Simulation summary

Q: What does Boltzmann equation in PET-OMat, on a structure that the potential relaxed and DFT didn't give for MgNiSi2O6 (space group C2/c) (temperature: 300)?
A: The mean ratio of phonon linewidth to phonon frequency at room temperature from the Boltzmann equation with MLIP force constants is 1.30 %, the coherence fraction κC/κL at room temperature (MLIP, BTE) is 5.00 %, the MLIP-BTE ratio of four-phonon to total scattering for heat-conducting modes at room temperature is 5.0 % and the mean free path above which phonons carry half of the heat at room temperature (Boltzmann transport, machine-learned potential) is 38.6 nm.

Task: estimate the Boltzmann equation in PET-OMat, on a structure that the potential relaxed and DFT didn't result for CuNiMnO4 (space group Imma) (temperature: 300).
Answer: mean ratio of phonon linewidth to phonon frequency at room temperature from the Boltzmann equation with MLIP force constants 2.06 %, coherence fraction κC/κL at room temperature (MLIP, BTE) 6.54 %, MLIP-BTE ratio of four-phonon to total scattering for heat-conducting modes at room temperature 8.0 % and mean free path above which phonons carry half of the heat at room temperature (Boltzmann transport, machine-learned potential) 25.5 nm